Calculated properties

* Pnma YScO3(001) on Fm-3m Al(110): r2SCAN+rVV10 (remark: this method missed its lab check) out-of-plane static dielectric constant of the film material (bulk value) 23.9, optical permittivity ε_opt of the film material (bulk crystal, along the film normal) 4.44
* film of LaOF(001) on SrRuO3(010): r2SCAN+rVV10 (remark: this method missed its lab check) out-of-plane static dielectric constant of the film material (bulk value) 10.7, optical permittivity ε_opt of the film material (bulk crystal, along the film normal) 3.15
* Pnma SrZrO3(101) on P63/mmc Ru(10-10): r2SCAN+rVV10 (remark: this method missed its lab check) out-of-plane static dielectric constant of the film material (bulk value) 32.9, optical permittivity ε_opt of the film material (bulk crystal, along the film normal) 4.27
* P4/nmm LaOCl(001) on Fm-3m Ir(100): r2SCAN+rVV10 (remark: this method missed its lab check) out-of-plane static dielectric constant of the film material (bulk value) 10.5, optical permittivity ε_opt of the film material (bulk crystal, along the film normal) 3.95
* film of BeO(11-20) on ZrN(100): r2SCAN+rVV10 (remark: this method missed its lab check) out-of-plane static dielectric constant of the film material (bulk value) 6.71, optical permittivity ε_opt of the film material (bulk crystal, along the film normal) 2.95
* film of rhombohedral LaAlO3(01-12) on Pd(100): r2SCAN+rVV10 (remark: this method missed its lab check) out-of-plane static dielectric constant of the film material (bulk value) 25.7, optical permittivity ε_opt of the film material (bulk crystal, along the film normal) 4.44
* P4/nmm LaOF(001) on P-6m2 WC(10-10): r2SCAN+rVV10 (remark: this method missed its lab check) out-of-plane static dielectric constant of the film material (bulk value) 10.7, optical permittivity ε_opt of the film material (bulk crystal, along the film normal) 3.15
* film of MgF2(100) on hexagonal Co(10-11): r2SCAN+rVV10 (remark: this method missed its lab check) out-of-plane static dielectric constant of the film material (bulk value) 5.29, optical permittivity ε_opt of the film material (bulk crystal, along the film normal) 1.96